Calculated properties

Ba$_4$Al$_5$ (P$\bar{3}$m1) (compare: structure) was studied in BEEF-vdW against the same structure, where its BEEF-vdW energy relative to the lower-energy structure reported in its trial equals 26 meV/atom.